First-principles data

Within r2SCAN+rVV10, CaCu5-type LaCu5 is found to have a mass density of 8.25 g/cm³, an energy relative to the most stable decomposition products of -15 meV/atom, a cohesive energy (E_coh) of 4.28 eV/atom and an electronic density of states at the Fermi level N(E_F) of 0.60 per eV per atom. Within HSE06, PbBi2OS3 [P4/nmm] is found to have a theoretical VBM–CBM gap of 0.37 eV. Li2BeO2 [Pbcn] was studied in r²SCAN, where its G-modulus equals 75 GPa and its elastic modulus equals 183 GPa. delafossite CuRhO2 was studied in HSE06, where its E_form equals -0.82 eV/atom. Within HSE06, CuGa4As3S2 [I-4m2, no. 119] is found to have a theoretical minimum direct energy gap of 1.14 eV, a mass density of 4.92 g/cm³ and an energy relative to the most stable decomposition products of 30 meV/atom. the K-Pt-Tl compound KPtTl [Pnma, no. 62] was studied in PBEsol, where its logarithmically averaged phonon energy ħω_log equals 7.1 meV and its λ⟨ω²⟩ equals 20 meV². RaPd2P2 [P4/mmm] was studied in PBEsol, where its logarithmically averaged phonon energy ħω_log equals 14.0 meV and its λ⟨ω²⟩ equals 144 meV². Within r2SCAN, from the optical spectrum, Sc2SnC [P63/mmc] is found to have a Drude plasma energy ħω_p of 4.72 eV.